compound; system; method; remark; ⁶⁷Zn quadrupole coupling constant (C_Q) [MHz]
amorphous InGaZnO4 of low density (5.24 g/cm³); "Zn atom (bonded to 4 O; 3.16 Å from the defect) at interstitial H (charge -1; as H on metal; nearest metals Ga at 1.6 Å, Zn at 3.1 Å, Zn at 3.2 Å, Ga at 3.2 Å and Zn at 3.3 Å)"; HSE06 on r2SCAN geometries; "such values missed their lab check; a learned potential made the glass; usually not the lowest form at this charge"; 23.1